Computed values

Formula; Symmetry; System; Theory; Result; lab value
Rb2AgAuTe2; #187; -; PET-MAD-S 1.6+D3(BJ) (machine-learned potential); mean atomic volume 33 Å3/atom; -
CaScCu2Sn2; P-3m1; -; PBEsol; "DOS within ~0.2 eV of E_F 0.449 states/eV per atom; isotropic shear modulus μ (Hill approximation) 40.47 GPa; Young's modulus (Voigt–Reuss–Hill average) 100.9 GPa; elastic stiffness c11 162.5 GPa; elastic stiffness c12 54.32 GPa; elastic stiffness c13 34.12 GPa"; -
Nb2Pd; #129; -; TPSS; ΔH_f -0.2 eV/atom; -
K2TiH6; #189; -; HSE06; effective mass of electrons 2.18 m0; -
Mg2YZn4; #139; -; rVV10; DOS within ~0.2 eV of E_F 0.390 states/eV per atom; -
SnO2; I-4; -; DD-PBE0; calculated minimum direct band gap 6.024 eV; SnO2 (P42/mnm): band gap 3.6 eV (n-type)
Ag2ScAlO4; #164; 1/1 superlattice; r2SCAN; "density 5.881 g/cm^3; mean nearest-neighbor separation 2.040 angstrom; cell parameter a 3.041 angstrom; length of lattice vector c 12.40 angstrom; average distance d_avg from Al to the 6 nearest atoms 1.979 angstrom; average distance d_avg from Sc to the 6 nearest atoms 2.073 angstrom"; -
TaWS3Te; P3m1; -; rev-vdW-DF2; lowest Γ-point phonon frequency excluding acoustic modes (imaginary reported as negative) 16.09 cm^-1; -
Zr3N; #167; -; PBEsol; mean atomic volume 18 Å3/atom; -
Bi2InTe2Se2Cl; #8; -; PBEsol+D3; mean atomic volume 28 Å3/atom; -
BaCd2O3; #164; -; LAK; mean atomic volume 16 Å3/atom; -
Ba2CaSiO5; #111; -; PBEsol; effective mass of electrons 0.41 m0; -